Task: estimate the r2SCAN+rVV10 result for β-KBiS2 (10-14) on top of cubic silicon (100).
Answer: shortest distance across 2.13 Å and interface dipole -0.971 eV

Q: What does r2SCAN+rVV10 give for cubic SrPd2 (111) on top of monoclinic yttrium orthosilicate (11-1)?
A: The shortest distance across is 2.41 Å and the interface dipole is 0.594 eV.